DFT results

Crystal	Space group	System	Method	Remark	Result
(101) surface of α-cristobalite SiO2 with a single-silanol density of 4.9 nm⁻²	-	etch step (*O)3SiF + H2O(g) → (*O)2SiF(OH) + *OH (H2O breaking the Si-O back bond; biaxially strained by +2%), 1.70 nm² surface cell	transition-state theory on rev-vdW-DF2//r2SCAN+rVV10	r2SCAN+rVV10 missed its lab check on barriers; a higher saddle may lie on the way	log10 of the forward rate per vacant site (s⁻¹) from the gas at a reactant partial pressure of 1 Torr and 25 °C -13.1; log10 of the forward rate per vacant site (s⁻¹) from the gas at a reactant partial pressure of 1 Torr and 250 °C -6.6; log10 of the forward rate per vacant site (s⁻¹) from the gas at a reactant partial pressure of 1 Torr and 600 °C -3.0; base-10 logarithm of the first-order rate constant in s⁻¹ for reaction of the adsorbed reactant at 25 °C -12.5; base-10 logarithm of the first-order rate constant in s⁻¹ for reaction of the adsorbed reactant at 250 °C -1.8; base-10 logarithm of the first-order rate constant in s⁻¹ for reaction of the adsorbed reactant at 600 °C 3.9
Cl adsorbed on clean Pd(111), coverage 7.6 nm⁻²	-	removal of one surface atom as PdCl2(g), 0.79 nm² surface cell	r2SCAN+rVV10	not checked against measurements; an upper bound; its electronic state is in doubt; r2SCAN+rVV10's magnetism here may be an artefact	energy cost of removal at the easiest site found, with any ligands abstracted from the surface 3.76 eV
HfN	Fm-3m, cubic	antimony interstitial (Sb_i)	DFT-r2SCAN	not checked against measurements; it pushes an atom of N off its site	heat of solution of Sb from bulk antimony 12.58 eV
H3PO4-assisted aqueous reaction of H2O with the ring cluster SiF2NH(SiH2NH)3 (a model of silicon nitride) that breaks the Si–N bond of SiF2-NH	-	3 additional explicit H₂O, etchant at 1 mol L⁻¹, associative reaction path	ωB97M-V/SMD//B3LYP-D4	this method missed its lab check	electronic energy of the sixth intermediate relative to the separated reactants (adduct) -65.7 kJ/mol; electronic energy of the seventh transition state relative to the separated reactants (Si-O breaks) -38.3 kJ/mol; electronic energy of the seventh intermediate relative to the separated reactants (adduct) -72.7 kJ/mol; electronic energy of the eighth transition state relative to the separated reactants (H transfer) -58.5 kJ/mol; electronic energy of the eighth intermediate relative to the separated reactants (adduct) -75.9 kJ/mol; electronic energy of the ninth transition state relative to the separated reactants (Si-N breaks) -51.3 kJ/mol
GaP	-	hydrogen interstitial (H_i), charge +1, C3v symmetry, atom: the defect's H, with 1 P and 1 Ga as neighbours	DFT-r2SCAN	-	single-atom spring constant k_max along the stiffest direction with all other atoms clamped 20.5 eV/Å²; on-site IFC (intermediate axis, other atoms fixed) 0.47 eV/Å²; on-site force constant along the softest direction (all other atoms fixed) 0.46 eV/Å²; H − D isotopic difference in harmonic zero-point vibrational energy (ZPVE) 54 meV
OH/θ-CuAl2(101) (Al/Cu-terminated)	-	surface cell area 1.41 nm²	RPBE//rev-vdW-DF2	not checked against measurements; the surface itself rearranges; at best metastable in rev-vdW-DF2; lies above a mixture of thinner and denser layers in rev-vdW-DF2; may be far too high, as forms that rebuild the surface were set aside	E_f per adsorbate at 10.7 nm⁻² (average, referenced to H2O(g) and H2(g)) -0.81 eV; E_f per adsorbate at 11.4 nm⁻² (average, referenced to H2O(g) and H2(g)) -0.78 eV
Pd2Si	P-62m	free-standing 1.68 nm thick (10-10) film, 21 atomic layers, both faces Pd-terminated and cut 0.34 Å above the next Si layer, 300 K, current along [1-210]	DFT-r2SCAN	not checked against measurements	ballistic conductance per unit width at E − E_F = -0.2 eV 7.53 G₀/nm; ballistic conductance per unit width at E − E_F = -0.1 eV 6.05 G₀/nm; ballistic conductance per unit width at E − E_F = +0.1 eV 6.02 G₀/nm; ballistic conductance per unit width at E − E_F = +0.2 eV 6.63 G₀/nm
Rh(111) with a single adatom	-	reaction Rh(acac)2* + Hacac(g) → Rh(acac)3* + 0.5 H2(g) at the added Rh atom (originally bonded to 3 Rh), 1.55 nm² surface cell	rev-vdW-DF2//r2SCAN+rVV10	not checked against measurements; a state may be metastable; crowded by its periodic images; its electronic state is in doubt; r2SCAN+rVV10's magnetism here may be an artefact	reaction energy of ligand uptake -0.57 eV
alpha-Al2O3	R-3c	C on O's site next to Ca on Al's site, charge +1, atom: Ca with 5 O at 2.11 to 2.54 Å and 1 C at 2.46 Å, part of the defect	r2SCAN ΔSCF	such values missed their lab check, which had only other elements	Ca 2p XPS chemical shift vs. Ca on the Al site (q = -1) 1.78 eV; initial-state contribution to the Ca 2p core-level shift relative to substitutional Ca on the Al site in charge state -1 2.01 eV; final-state relaxation contribution to the Ca 2p BE shift (reference: Ca on the Al sublattice at charge -1) -0.23 eV
cassiterite (SnO2)	-	hydrogen-gallium pair (H_i–Ga_Sn), charge +1, spin 1/2, about C1 symmetry, nucleus: Sn with 6 O at 2.06 to 2.08 Å, 4.67 Å from the atom with the most spin	DFT-HSE06	the isotropic part lacks core polarization	isotropic ¹¹⁹Sn hyperfine coupling constant A_iso 13.4 MHz; anisotropic ¹¹⁹Sn hyperfine coupling constant b (A∥ = a + 2b) 0.38 MHz
clean Ge(001)-(2×1)	-	reaction SbH3(g) → SbH2* + H* (dissociative adsorption; SbH2 goes to the Ge atom and H to the Sn atom) at neighbouring atoms of two dimers in one row (bare Ge and bare Sn), 2.56 nm² surface cell	transition-state theory on HSE06-D3(BJ)//r2SCAN+rVV10	r2SCAN+rVV10 missed its lab check on barriers; a barrierless path may exist	log₁₀ of the first-order rate constant for reaction from the adsorbed state, in s⁻¹, at 300 °C 7.9; log₁₀ of the first-order rate constant for reaction from the adsorbed state, in s⁻¹, at 400 °C 8.5; log₁₀ of the first-order rate constant for reaction from the adsorbed state, in s⁻¹, at 500 °C 8.9
cubic BN	-	hydrogen-sulfur pair (H_i–S_N), 0 charge state, C_3v configuration	PBEsol at r2SCAN's lattice	-	bond length r(H–B) in the defect centre 1.163 Å
Pca2₁ Hf0.5Zr0.5O2 with Ba on 3.12% and W on 3.12% of the cation sites	-	zero stress, single Hf15Zr15BaWO64 SQS, homogeneous polarization switching via Pbcm, O ions crossing the cation planes	DFT-PBEsol	the same calculation in r2SCAN+rVV10 missed its lab check; real films switch at far lower fields	intrinsic coercive field for forward switching, from the steepest slope of the energy path 15.6 MV/cm; intrinsic coercive field from the maximum slope of the switching path, backward 18.1 MV/cm
Si3H8(ads) → SiH3SiHSiH3(ads) + H(ads) on Si-terminated NbSi2(10-12), CH3-precovered at 7.8 nm⁻²	-	surface cell area 1.53 nm²	optB88-vdW//rev-vdW-DF2	the same calculation in rev-vdW-DF2 missed its lab check on clean surfaces' barriers; the surface itself rearranges; the layer rearranges into a higher form than its reference, and a lower one may exist; an adsorbed state may be short-lived; the barrier may be too high, as the path starts above the reactants' lowest state; may include a further rebuilding of the surface	E_a of the reverse step, with the products adsorbed apart as the reference 0.84 eV
amorphous indium zinc oxide with an atomic In:Zn ratio of 2:1	-	O atom (bonded to 3 In and 1 Zn; 2.72 Å from the defect) at an O vacancy holding one H (charge +1; as H on metal; the missing O was bonded to 2 In and 2 Zn; nearest metals Zn at 1.8 Å, Zn at 2.0 Å, In at 2.1 Å, In at 3.0 Å and In at 3.7 Å)	HSE06 on r2SCAN geometries	such values missed their lab check; a learned potential made the glass; includes a lasting rearrangement of the glass	NQCC C_Q for ¹⁷O 3.06 MHz
InGaZnO4:Ge (R3m) at a doping concentration of 4.9×10²⁰ cm⁻³ (4% of Ga replaced)	-	gallium and zinc occupying different crystal layers, neutral dopant superlattice, r2SCAN cell parameters of the undoped host, SOC excluded	TASK on r2SCAN geometries	the same calculation in HSE06 missed its lab check	calculated energy gap change of the dopant-free host with an equal number of excess electrons in a homogeneous neutralizing background -0.011 eV; upward shift of the absorption onset energy (pristine host, same electron density, uniform neutralising background) 0.714 eV; optical mass m_opt with the donors replaced by host atoms and jellium at the same free-electron count 0.367 mₑ; unscreened plasma frequency of the undoped host with the same number of electrons in a jellium background 1.36 eV
AlSb	F-43m, cubic	PKA on the Sb sublattice, 144-atom simulation box at 0 K, one trajectory at recoil energy 14.3 eV, 4 bonded Al neighbours, knock-on along [0.32 -0.48 1] at 26° to the direction towards one of them, Al atom 2.4 Å forward along the recoil axis and 1.2 Å off it	RPBE on r2SCAN geometries	not checked against measurements	E_stored (relaxed defect configuration) 3.88 eV
gas-phase dissociation CrCpF → CrF + Cp	-	-	PBE0-D3(BJ)//ωB97X-D3(BJ)	not checked against measurements	D_0 3.08 eV
amorphous HfO2 slab bearing 6.7 OH per square nanometer of surface	-	band of the symmetric Si-C stretch of CH3 bonded to Si (one mode per cell) at the reacting site after the step O-H* + SiMe3(NMe2) → O-SiMe3* + HNMe2, cell area 1.2 nm²	DFT-PBEsol	such values missed their lab check in r2SCAN+rVV10; one small patch, and a learned potential made the glass; the product may have lower forms	vibrational frequency in the harmonic approximation 610 cm-1
C2H5 adlayer on the Al-terminated Ni2Al3(10-11) surface	-	surface cell area 1.21 nm²	optB88-vdW//rev-vdW-DF2	not checked against measurements	E_f per adsorbate at 6.6 nm⁻² (average, referenced to CH4(g) and H2(g)) 0.82 eV; E_f per adsorbate at 8.3 nm⁻² (average, referenced to CH4(g) and H2(g)) 1.06 eV
reaction Ir(EtCp)(chd)* → Ir(chd)* + (EtCp)* on Ir(211) precovered with 5.5 H per nm²	-	1.82 nm² cell, chd: 1,3-cyclohexadiene	harmonic transition-state theory on optB88-vdW//rev-vdW-DF2	the same calculation in rev-vdW-DF2 missed its lab check on clean surfaces' barriers; an adsorbate's ring lies on the surface, and has nearly left its metal; may be too fast, as any rise to the separated fragments isn't counted	200 °C forward rate constant, log10(k/s⁻¹) 11.6; 300 °C forward rate constant, log10(k/s⁻¹) 11.9; 400 °C forward rate constant, log10(k/s⁻¹) 12.1
(10-10) surface of GaN, capped with one F per top-layer Ga and one H per top-layer N, after removal of 3.0 N per nm² with 3 F put in place of each	-	removal of one surface atom as GaF3(g), 0.99 nm² surface cell	HSE06//r2SCAN+rVV10	not checked against measurements; a rebuilt layer, which a real surface needn't reach; an upper bound	energy cost of removal at the easiest site found, with any ligands abstracted from the surface 1.86 eV
the reaction SiCl3N(CH3)2* → N(CH3)2* + SiCl3* on Ni/Si-terminated NiSi(010) (axes b < a < c)	-	-	r2SCAN+rVV10//rev-vdW-DF2	the same calculation in rev-vdW-DF2 missed its lab check; a lower path, on which other bonds change too, may exist; only an estimate, as no saddle converged	forward activation barrier from the adsorbed reactant 0.24 eV; energy of the activated complex relative to the reactant in the gas phase -0.53 eV
AlN(10-10) with one NH2 adsorbed at each top-layer Al site and one H at each top-layer N site	-	Zn atom (in C2H5Zn; bonded to C, and to 2 N of the surface) of the adsorbed product of the step N-H* + ZnEt2 → N-ZnEt* + C2H6, adsorbed at a surface density of 1.08 × 10¹⁴ per cm²	HSE06 ΔSCF on r2SCAN+rVV10 geometries	not checked against measurements; the product may have lower forms	Zn 2p3/2 core-level binding-energy shift relative to Zn with 2 C neighbours in gaseous DEZ -2.28 eV
bare ruthenium (0001) substrate	-	band of the antisymmetric C-H stretch of CH2 bonded to C and Zn (mixed with the antisymmetric C-H stretch of CH3 bonded to C; one mode per cell) at the reacting site before the step ZnEt* → Zn* + Et* (earlier: ZnEt2 dissociates at its bond to Et), cell area 1.0 nm²	r2SCAN+rVV10	-	mean length of the bonds involved in the stretch 1.096 Å; Cartesian IFC between the bonded atoms in the bond direction 29.4 eV/Å²; fraction of the band's vibrational character from the assigned motion 63 %
reaction Ru(chd)(CO)3* → Ru(CO)3* + chd* on Al-terminated RuAl(100) precovered with 16.1 H per nm²	-	1.61 nm² cell, chd: 1,3-cyclohexadiene	harmonic transition-state theory on r2SCAN+rVV10//rev-vdW-DF2	the same calculation in rev-vdW-DF2 missed its lab check on clean surfaces' barriers; a lower path may have been missed; only an estimate, as no saddle converged; may be too fast, as any rise to the separated fragments isn't counted	200 °C forward rate constant, log10(k/s⁻¹) 0.4; 300 °C forward rate constant, log10(k/s⁻¹) 2.9; 400 °C forward rate constant, log10(k/s⁻¹) 4.6; log10(s_r) at 300 °C, with s_r the reactive sticking coefficient without blocking by the layer -0.1
amorphous Ga-Zn oxide (Ga:Zn = 2:1)	-	O atom (of a hydroxyl; neighbours Ga at 1.94 Å (which has 4 O), Zn at 2.11 Å (4 O), Zn at 2.14 Å (4 O); H at 0.974 Å; 0.97 Å from the defect) at interstitial H (charge +1; as a hydroxyl; nearest metals Ga at 2.4 Å, Zn at 2.5 Å, Zn at 2.6 Å, Ga at 2.8 Å and Ga at 3.1 Å)	r2SCAN ΔSCF	a learned potential made the glass; without the cell's charged background, about 0.2 eV higher per unit of positive charge	O 1s BE shift vs. mean O BE of the defect-free film 2.39 eV
reaction Mo(CH2CHCH2)Cp(CO)2* + H* → MoCp(CO)2* + CH3CHCH2* on Mo(321)	-	-	harmonic transition-state theory on optB88-vdW//rev-vdW-DF2	the same calculation in rev-vdW-DF2 missed its lab check on barriers; an adsorbate's ring lies on the surface, and has nearly left its metal; the saddle is only one stage's, and another may be higher; the barrier may be far too high, as the path may not begin at the reactant's lowest pose; DFT didn't follow the whole path	base-10 logarithm of the per-site forward rate constant in s⁻¹ at 200 °C and unit coverages 0.3; base-10 logarithm of the per-site forward rate constant in s⁻¹ at 300 °C and unit coverages 2.8; base-10 logarithm of the per-site forward rate constant in s⁻¹ at 400 °C and unit coverages 4.6
anatase TiO2	I41/amd, tetragonal	bismuth substituting for titanium (Bi_Ti), total magnetization (μB): 1 for q = 0, 0 for q = -1	DFT-HSE06	one charge is never the lowest (negative U); such barriers missed their lab check, and real ones can be far lower	classical activation energy for electron capture at charge 0, from the CC diagram 0.05 eV; Marcus barrier for electron capture in charge state 0 0.05 eV
the aqueous cleavage of the Si-O bond of Si(NH2)3-OSiH3 (a cluster model of silicon oxynitride) by HF2⁻ with NH4⁺	-	3 further explicit waters, etchant at 1 mol/L, its parts already together, associative path	LC-ωPBE-D3(BJ)/SMD//B3LYP-D4	this method missed its lab check; the change with temperature is unreliable; probably overstates the barrier, as another protonated group would leave first	log10 of the per-bond transition state theory rate in s⁻¹ at 80 °C with 1 M preformed etchant complex -1.8
diamond(111) fully terminated by H, one H per top-layer C atom	-	ordered monolayer of the alkene C12H7F17 (C-H* + R-CH=CH2 → C-CH2CH2R*, R = 1H,1H,2H,2H-perfluorodecyl), 1-molecule cell, 2.61 molecules/nm²	r2SCAN+rVV10 on rev-vdW-DF2 geometries	not checked against measurements	energy change per molecule on reaction of the gas with the uncoated surface (negative if energy is released) -1.08 eV
non-crystalline In–Ga–Zn oxide with [In]:[Ga]:[Zn] = 3:2:1	-	Zn atom (with a share of the trapped electrons; neighbours O at 1.94, 2.00 and 2.19 Å; nearest metal Ga at 2.53 Å; 1.48 Å from the defect) at an O vacancy (charge 0; the missing O was bonded to 1 In, 1 Ga and 1 Zn; nearest metals Zn at 1.5 Å, Ga at 1.7 Å, In at 2.5 Å, In at 3.1 Å and Ga at 3.4 Å)	r2SCAN ΔSCF	not checked against measurements; a learned potential made the glass	Zn 2p BE shift vs. mean Zn BE of the defect-free film 0.31 eV